First-principles data

r2SCAN meta-GGA gives O at a vacancy of Al near Al on Zr's site in ZrAl (Cmcm) (remark: not checked against measurements; may not be converged with the cell's size; may depend on the cell's size) a formation energy relative to that of interstitial O next to a vacancy of Zr of -0.66 eV.